{"compound": "radium aluminum bromide (RaAl2Br6)", "space_group": "R3, #146", "method": "rVV10", "formation energy [eV/atom]": -1.60}
{"compound": "rutile VO2", "space_group": "P42/mnm", "method": "HSE12s", "magnetic moment [μB/atom]": 0.33}
{"compound": "Ga5AlSb6", "space_group": "P3m1", "method": "hybrid DFT (HSE06)", "theoretical smallest direct gap [eV]": 0.780}
{"compound": "barium lead vanadium oxide (Ba2PbV6O18)", "space_group": "C222, #21", "method": "N12", "formation energy [eV/atom]": -2.37}
{"compound": "half-Heusler HfPdSn", "method": "PET-MAD-S 1.6 (machine-learned potential)", "remark": "without LO-TO splitting", "highest zone-center phonon [cm-1]": 195}
{"compound": "rock-salt zinc(II) selenide", "method": "DFT-PBEsol", "bulk modulus [GPa]": 84, "measured": "ZnSe (F-43m): bulk modulus = 64.57 GPa"}
{"compound": "sodium lithium bismuth iodide (NaLi2BiI6)", "space_group": "R3, #146", "system": "-1.5% (0001) biaxial strain", "method": "DFT (r2SCAN)", "energy relative to the unstrained cell [meV/atom]": 1.589, "mean in-plane stress, positive in tension [GPa]": -0.480}
{"compound": "aluminum monoxycarbide", "space_group": "P-4m2, #115", "system": "-2% (001) biaxial strain", "method": "DFT (r2SCAN)", "theoretical band gap [eV]": 1.07}
{"compound": "AgLaSn", "space_group": "P63/mmc", "method": "optB88-vdW", "density of states within about 0.2 eV of the Fermi level [states/eV per atom]": 0.298}
{"compound": "L12 PtCu3", "system": "+1.2% (001) biaxial strain", "method": "DFT (LDA)", "density of states within about 0.2 eV of the Fermi level [states/eV per atom]": 0.478}
{"compound": "hafnium germanide (HfGe)", "space_group": "Cmcm, #63", "method": "DFT (LDA)", "remark": "doubtful: it includes the strain energy of another functional's geometry", "formation energy [eV/atom]": -0.72}
{"compound": "W-Mo compound WMo", "space_group": "C2/m, #12", "method": "DFT (r2SCAN)", "mean distance from the W site to its 14 nearest neighbours [Å]": 2.918}
{"compound": "strontium lead phosphide (SrPbP)", "space_group": "P4/nmm, #129", "system": "3 GPa", "method": "r2SCAN+SOC", "volume [Å³/atom]": 28.3}
{"compound": "V-Pd-Cu compound VPd3Cu2", "space_group": "P4/mmm, #123", "method": "DFT (LDA)", "density of states within about 0.2 eV of the Fermi level [states/eV per atom]": 0.771}
{"compound": "PbZn3TeSe2S", "space_group": "Pm", "method": "hybrid DFT (HSE06)", "theoretical band gap [eV]": 1.79}
{"compound": "Ti-Ir compound TiIr7", "space_group": "Fm-3m, #225", "system": "+2% (001) biaxial strain", "method": "optB88-vdW", "volume [Å³/atom]": 14.9}
{"compound": "In5Al3Sb8", "space_group": "Cm", "method": "DFT (r2SCAN)", "hole mass (harmonic mean over directions) [m_e]": 0.108}
{"compound": "copper silicide (Cu3Si2)", "space_group": "C2/m, #12", "method": "DFT (r2SCAN)", "density of states within about 0.2 eV of the Fermi level [states/eV per atom]": 0.247, "shear modulus (Hill average) [GPa]": 50.42, "Young's modulus (Hill average) [GPa]": 134.5, "Drude plasma energy (mean over directions) [eV]": 7.700, "resistivity times mean free path, ρλ (mean over directions) [10⁻¹⁶ Ω m²]": 9.110, "Poisson's ratio (Hill average)": 0.334}
{"compound": "CdZn2STe2", "space_group": "I-4m2, #119", "system": "uniaxial strain ε = -1.5% along [001]", "method": "vdW-DF-C09", "lowest optical phonon at the zone centre (negative if imaginary) [cm⁻¹]": 26.74}
{"compound": "NaAcPb2SeS3", "space_group": "Immm, #71", "method": "DFT-PBEsol", "remark": "doubtful", "mean electronic relative permittivity": 11.00, "long-wavelength refractive index (mean over directions)": 3.317}
{"compound": "B2NP", "space_group": "P3m1, #156", "system": "+1% (10-10) biaxial strain", "method": "DFT-PBEsol", "energy relative to the unstrained cell [meV/atom]": 3.058, "mean in-plane stress, positive in tension [GPa]": 5.756}
{"compound": "KMg4PAs2", "space_group": "P4/mmm, #123", "method": "optPBE-vdW", "lowest optical phonon at the zone centre (negative if imaginary) [cm⁻¹]": 52.39}
{"compound": "diindium pentatelluride", "space_group": "I4/m, #87", "system": "-1.5% (001) biaxial strain", "method": "DFT-PBEsol", "energy relative to the unstrained cell [meV/atom]": 2.253, "mean in-plane stress, positive in tension [GPa]": -0.774}
{"compound": "palladium germanide (Pd5Ge)", "space_group": "C2/m, #12", "system": "constrained to the Cu5Ge lattice", "method": "DFT (r2SCAN)", "remark": "without LO-TO splitting", "highest zone-center phonon [cm-1]": 345}